Simulation summary

Within transition-state theory on rev-vdW-DF2//r²SCAN+rVV10, the reaction [C5H13O2Si]* + Ru(tmm)(CO)3 → [C5H13O2Si]Ru(tmm)(CO)2* + CO (Ru(tmm)(CO)3 = tricarbonyl(trimethylenemethane)ruthenium) at a full inhibitor layer of trimethoxy(propyl)silane (bound by Si(nPr)(OMe)3 + H* → SiC5H13O2* + CH4O; 2.5 per nm²), less one molecule per cell, on amorphous HfO2 surface with an OH density of 6.7 nm⁻² (cell footprint 1.19 nm², gas pressure set to 10 Pa) (remark: not checked against measurements; an unconfirmed saddle; one patch of a glass that a learned potential made; with estimated vibrations) is found to have a common logarithm of the forward reaction rate coefficient (per second, from the adsorbed state) at 250 °C of -5.7.

The reaction Mo(CO)6 → MoC6O6(NH2)* (in which the surface's Si-N bond parts, with what it took from the surface in brackets) at a full inhibitor layer of 1,2,4-triazole (bound by triazole + NH2* → C2H2N3* + NH3; 3.4 per nm²), less one molecule per cell, on NH2/NH-terminated amorphous Si3N4 (4.3 NH2/nm², 4.3 NH/nm²) (cell footprint 1.16 nm², gas pressure set to 10 Pa) was studied in transition-state theory on rev-vdW-DF2//r²SCAN+rVV10 (remark: not checked against measurements; its edge-sharing tetrahedra may be unusually reactive; one patch of a glass that a learned potential made; the slab has a lower form; with estimated vibrations), where its common logarithm of the forward reaction rate coefficient (per second, from the adsorbed state) at 250 °C equals -7.5.

The reaction O-H* + Ru(chd)(CO)3 → O-Ru(CO)3(chd·H)* (Ru(chd)(CO)3 = tricarbonyl(1,3-cyclohexadiene)ruthenium) at a full inhibitor layer of (dimethylamino)trimethylsilane (bound by SiMe3(NMe2) + H* → SiC3H9* + C2H7N; 2.8 per nm²), less one molecule per cell, on amorphous SiO2 surface with an OH density of 4.1 nm⁻² (cell footprint 1.45 nm², gas pressure set to 10 Pa) was studied in transition-state theory on optB88-vdW//r²SCAN+rVV10 (remark: not checked against measurements; one patch of a glass that a learned potential made; the slab has a lower form; with estimated vibrations), where its common logarithm of the forward reaction rate coefficient (per second, from the adsorbed state) at 250 °C equals -5.4.

The reaction O-H* + MoCl5 → O-MoCl4* + HCl at a full inhibitor layer of pivalic acid (bound by tBuCOOH + OH* → C5H9O2* + H2O; 3.6 per nm²), less one molecule per cell, on amorphous Al2O3 surface with an OH density of 7.2 nm⁻² (cell footprint 1.11 nm², gas pressure set to 10 Pa) was studied in transition-state theory on HSE06-D3(BJ)//r²SCAN+rVV10 (remark: not checked against measurements; from a constrained structure, not a true saddle; one patch of a glass that a learned potential made; the slab has a lower form; the true top may be higher; with estimated vibrations), where its common logarithm of the forward reaction rate coefficient (per second, from the adsorbed state) at 400 °C equals 2.2.

Within transition-state theory on optB88-vdW//r²SCAN+rVV10, the reaction Ru(tmm)(CO)3 → Ru(tmm)(CO)2* + CO* (Ru(tmm)(CO)3 = tricarbonyl(trimethylenemethane)ruthenium) at a full inhibitor layer of trimethylamine (bound by NMe3 → C3H8N* + ½ H2; 3.2 per nm²) on bare Ru(0001) (1.57 nm² cell, gas at 10 Pa) (remark: not checked against measurements; from a constrained structure, not a true saddle; other bonds change too; the inhibitors move aside, over an unknown barrier; the top may be a constrained point on the way into the layer; with estimated vibrations) is found to have a common logarithm of the forward reaction rate coefficient (per second, from the adsorbed state) at 250 °C of -0.7.

The reaction Hf(NMe2)4 → Hf(NMe2)3* + NMe2* (Hf(NMe2)4 = tetrakis(dimethylamido)hafnium) at a full inhibitor layer of butanethiol (bound by BuSH → C4H9* + S* + ½ H2; 2.7 per nm²) on clean W(110) (cell footprint 1.48 nm², gas pressure set to 10 Pa) was studied in transition-state theory on optB88-vdW//r²SCAN+rVV10 (remark: not checked against measurements; the inhibitors move aside, over an unknown barrier; with estimated vibrations), where its common logarithm of the forward reaction rate coefficient (per second, from the adsorbed state) at 250 °C equals -4.7.

Within transition-state theory on rev-vdW-DF2//r²SCAN+rVV10, the reaction MoCl5 → MoCl4(NH)* + Cl* (in which its Mo-Cl bond parts, with what it took from the surface in brackets) on AlN(0001) with 0.75 ML NH2 + 0.25 ML NH3 on the surface Al atoms (cell footprint 1.00 nm², gas pressure set to 10 Pa) (remark: this method missed its lab check on sticking probabilities; includes a surface proton's move; other bonds change too; the polar slab has an unscreened field; with estimated vibrations) is found to have a common logarithm of the forward reaction rate coefficient (per second, from the adsorbed state) at 250 °C of 0.2.

The reaction Ru(tmm)(CO)3 → Ru(tmm)(CO)2* + CO (Ru(tmm)(CO)3 = tricarbonyl(trimethylenemethane)ruthenium) at a full inhibitor layer of butanethiol (bound by BuSH + OH* → C4H9S* + H2O; 3.0 per nm²), less one molecule per cell, on monoclinic ZrO2(-111), hydroxylated (4.5 bridging OH per nm²) (cell footprint 1.33 nm², gas pressure set to 10 Pa) was studied in transition-state theory on HSE06-D3(BJ)//r²SCAN+rVV10 (remark: not checked against measurements; from a constrained structure, not a true saddle; the constraint may raise the top; with estimated vibrations), where its common logarithm of the forward reaction rate coefficient (per second, from the adsorbed state) at 250 °C equals -5.4.

Within transition-state theory on rev-vdW-DF2//r²SCAN+rVV10, the reaction [C4H9S]* + GaMe3 → Me* + [C4H9S]GaMe2 (GaMe3 = trimethylgallium) at a full inhibitor layer of butanethiol (bound by BuSH → C4H9S* + ½ H2; 5.9 per nm²) on clean Mo(110) (cell footprint 1.54 nm², gas pressure set to 10 Pa) (remark: not checked against measurements; a higher saddle may lie on the way; from a constrained structure, not a true saddle; with estimated vibrations) is found to have a common logarithm of the forward reaction rate coefficient (per second, from the adsorbed state) at 250 °C of -14.1.